monoclinic MgSc$_2$TaN$_4$ (P2/m) was studied in HSE06, where its DOS within ~0.4 eV of E$_F$ equals 0.128 states/eV per atom.
Within HSE06, the tetragonal Ru$_3$PtGeSi$_3$(110) surface (P4mm) (8.5 Å thick) (remark: doubtful) is found to have a DOS within ~0.2 eV of E$_F$ of 0.243 states/eV per atom.
Within r2SCAN, a 2D form of monoclinic MnSnSe$_4$ (C2/m) (2-layer slab) (remark: doubtful: the average over energy may be far from the value at the Fermi level itself, and can even change the other way) is found to have a DOS within ~0.2 eV of E$_F$ of 0.170 states/eV per atom and a spin polarization near the Fermi level of 41.92 %.
hexagonal Co$_3$N was studied in HSE06, where its maximum local spin moment equals 1.420 Bohr magnetons.
The Bi$_{Pb}$ defect (site 1 of 3) in monoclinic Pb$_4$Sn$_4$Se$_3$Te$_5$ (Cm) (1 in every 8 substituted) was studied in rev-vdW-DF2 (remark: doubtful: it includes the strain energy of another functional's geometry), where its ΔE$_{sub}$ equals 0.94 eV.
Within vdW-DF, the monoclinic Ni$_4$CuSn(100) surface (C2/m) (11.5 Å thick) (remark: doubtful: it includes the strain energy of another functional's geometry) is found to have a surface energy per unit area of 2.16 J/m2.
The As$_{Si}$ defect in trigonal TaSi$_2$ (P3$_1$12) (1 in every 18 substituted) was studied in MACE-MPA-0 (machine-learned potential), where its ΔE$_{sub}$ equals 0.70 eV.
The Va$_{Sb}$[0] defect in cubic NiSb$_2$ (Pa$\bar{3}$) (24-atom supercell) was studied in r2SCAN, where its DOS within ~0.4 eV of E$_F$ equals 0.415 states/eV per atom.